DFT results

| formula | space group | system | method | remark | formation energy per atom [eV per atom] |
|---|---|---|---|---|---|
| Ba4Mo2SO7 | C2/m, #12 | - | PBEsol | - | -2.30 |
| CsKNa2Te2 | P-3m1, #164 | - | PBEsol | - | -0.98 |
| La3AgO6 | P2/m, #10 | - | PBEsol | - | -2.69 |
| Mo2VSe5Te | Cm | sheet, 1 layer | LDA | doubtful: it includes the strain energy of another functional's geometry | -0.55 |
| In2Al5P4Sb3 | Cm | - | PBEsol | - | -0.26 |
| Ta8VMo3 | I4mm | - | MACE-MPA-0 (machine-learned potential) | - | -0.09 |
| Ge2Bi2Se5 | Cm, #8 | - | PET-MAD-S 1.6 (machine-learned potential) | - | -0.27 |
| Sc10SnSiSe8 | P4/m | - | PET-OMAD-S (machine-learned potential) | - | -1.53 |
| Ca5Ag | C2/m | - | PBEsol+D3 | doubtful: it includes the strain energy of another functional's geometry | -0.08 |
| NiNbP2 | P63/mmc | - | r2SCAN | - | -0.82 |
| Pd8SeS | P-4, #81 | - | HSE06 | doubtful: it includes the strain energy of another functional's geometry | -0.34 |
| CoNiCu3Al5 | P4mm, #99 | - | r2SCAN | - | -0.40 |